Simulation summary

| Formula | Space group | Case | Theory | Calculated energy gap [eV] |
|---|---|---|---|---|
| HfSnS2Se2 | Cm | -4.5% uniaxial strain along [001] | sX-LDA | 0.00 |